Calculated properties

Compound & Space group & Method & Remark & Result \\
\hline
NaNiGaF6 & P312 & r2SCAN+U & - & density 3.96 g/cm³; energy above competing phases 0 meV/atom \\
Ru2LaBaO6 & Cmmm, orthorhombic & DFT-r2SCAN & the magnetic order is undecided & magnetic moment 0.30 μB per atom \\